Formula; Symmetry; Case; Method; Remark; Result; lab value
ordered Al0.5In1.5O3; R3; +1.6% biaxial strain parallel to (0001); rev-vdW-DF2; -; theoretical lowest direct bandgap 1.621 eV; -
NbZr3O8; P-4m2; -3% biaxial strain parallel to (001); DFT-PBEsol; -; "cell parameter a 3.466 Å; unit cell dimension c 10.41 Å; mass per unit volume 6.569 g/cc; average nearest-neighbour interatomic distance 2.037 Å; shortest center-to-vertex distance in the O coordination polyhedron 2.013 Å; longest O bond length in the first coordination shell 2.636 Å"; -
ZrSnTe4; -; nanosheet; hybrid DFT (HSE06); doubtful: this k-mesh is coarse for a metal; E_vac − E_F 5.37 eV; -
SrSnO3 (strontium stannate); P4/mbm; -; DFT (r2SCAN); -; theoretical energy gap 2.08 eV; SrSnO3 (perovskite, Pnma): optical gap = 4.06 eV
ordered Ga0.5Al0.5As; Cm; -; DFT (r2SCAN); -; reciprocal of the direction-averaged inverse hole effective mass 0.212 mₑ; -
ZrSnS2Se2; Cm; -; r2SCAN+rVV10; doubtful: the gap is so narrow that the bands may be crossed or inverted; theoretical energy gap 0.05 eV; -
Sn3GeO4; C2/m; +3% uniaxial strain along [001], other dimensions held; rev-vdW-DF2; -; "average nearest-neighbour interatomic distance 2.137 Å; shortest center-to-vertex distance in the Ge coordination polyhedron 1.974 Å; longest Ge bond length in the first coordination shell 1.974 Å"; -
PbSiGe2; P3m1; -; PET-OMat-S (machine-learned potential); -; atomic volume 27.4 Å³ per atom; -
ScGa2In3N6; Cm; -; DFT (r2SCAN); -; theoretical lowest direct bandgap 1.205 eV; -
half-Heusler LuAuSn; -; under 1 GPa pressure; DFT-PBE; -; "cell parameter a 6.632 Å; mass per unit volume 11.17 g/cc; average nearest-neighbour interatomic distance 2.872 Å; shortest center-to-vertex distance in the Au coordination polyhedron 2.872 Å; longest Au bond length in the first coordination shell 2.872 Å; ΔV/V_0 -1.139 %"; LuAuSn (MgAgAs type, F-43m) at ambient pressure: a = 6.565 Å
ordered PbS0.5Se0.5; Amm2; -; rev-vdW-DF2; -; "cell parameter a 4.384 Å; b 4.218 Å; unit cell dimension c 11.86 Å; mass per unit volume 7.959 g/cc; average nearest-neighbour interatomic distance 2.774 Å; shortest interatomic distance involving Pb 2.707 Å"; -
delta2-molybdenum mononitride; -; under uniaxial strain of +2.25% in the [0001] direction, other dimensions fixed; DFT-PBEsol; -; "N(E) within ~0.2 eV of E_F 0.504 states/eV per atom; average Fermi velocity 6.752 10⁵ m/s; uniaxial tensile stress (negative in compression) 17.63 GPa"; -
Pb2Zn2SSe3; Pm; -; SevenNet-l3i5 (machine-learned potential); -; bulk modulus K 41 GPa; -
AsGa2AlN4; P-4m2; under 6 GPa pressure; DFT-PBEsol; -; ΔV/V_0 -3.441 %; -
Ga2NP; R3m; -; DFT (LDA); -; atomic volume 15.3 Å³ per atom; -
KNa2Cl3; Immm; under uniaxial strain of +3% in the [100] direction, other dimensions fixed; DFT (LDA); -; "strain energy E_s 2.889 meV atom⁻¹; uniaxial tensile stress (negative in compression) 1.296 GPa"; -
Sr3ZrTiO7; I4mm; -; rigid-ion Morse (force field); -; atomic volume 14.3 Å³ per atom; -
CsRb2FeO3; C2/m; -; PBE+U; -; atomic volume 22.4 Å³ per atom; -
La2FeAlO6; P4/mmm; -; hybrid DFT (HSE06); doubtful; largest local magnetic moment (spin contribution) 1.854 μ_B; -
Sn3GeSi2N8; Pm; +1.5% biaxial (100) strain at constant perpendicular cell length; PBE0@PBE; -; theoretical energy gap 3.10 eV; -
6H-SiC; P63mc; started as P63mc (form 2); DFT (LDA); -; theoretical lowest direct bandgap 3.078 eV; SiC (3C, F-43m): smallest direct gap = 6.0 eV (298 K)
K2S2O4ClF; Pm; -2% axial strain in the [100] direction; DFT (LDA); doubtful: it relaxed to a cell whose proportions differ from the given one's by over 8%; "reciprocal of the direction-averaged inverse hole effective mass 0.429 mₑ; strain energy E_s 1.309 meV atom⁻¹; uniaxial tensile stress (negative in compression) -1.245 GPa"; -
Mo2SSe3; Pmn21; -; optB88-vdW; doubtful; electron effective mass m* 0.61 mₑ; -
GeSe (germanium selenide); -; nanosheet; DFT-PBE; -; electron affinity 3.40 eV; -
VWO5; Pmn2_1; -; DFT-PBEsol; -; formation energy per atom -2.26 eV atom⁻¹; -
HgZn3S4; P-4m2; -1.2% biaxial strain in the (001) plane; DFT-PBEsol; without LO-TO splitting; highest Γ-point phonon frequency 327 cm⁻¹; -
tetragonal WSi2; I4/mmm; -; DFT (r2SCAN); doubtful; N(E) within ~0.2 eV of E_F 0.067 states/eV per atom; -
Co2RuSi6; P-3m1; -; DFT-PBEsol; -; "mass per unit volume 5.370 g/cc; average nearest-neighbour interatomic distance 2.294 Å; cell parameter a 3.782 Å; unit cell dimension c 9.673 Å; avg. NN distance at the Ru site (8 neighbors) 2.452 Å"; -
InGa2AlO6; R3; -; mBJ; -; electron effective mass m* 0.33 mₑ; -
Au2P3; C2/m; -; PET-OMat-S (machine-learned potential); -; formation energy per atom -0.15 eV atom⁻¹; formation enthalpy = -23.3 kcal/mol (298 K)
K2CoZnF6; P4/mmm; -; PBE+U; -; formation energy per atom -2.74 eV atom⁻¹; -
SnBr2 (tin(II) bromide); Pnma; -1.2% biaxial strain parallel to (001); vdW-DF-C09; -; atomic volume 29.1 Å³ per atom; -